Computed values

SCAN run on In2GaAsSb2 in Imm2 finished: theoretical band gap = 0.0 eV
RPBE run on ordered GeHf0.5Ti0.5O3 in I4mm finished: theoretical band gap = 1.6 eV
DFT-HSE06 run on marcasite-type RuP2 in Pnnm finished: theoretical band gap = 1.2 eV; vs experiment: optical gap = 0.8 eV (298 K)
DFT-PBEsol run on WMo2N3 in C2/m, +5.4% shear strain between [100] and [010] finished: theoretical band gap = 0.0 eV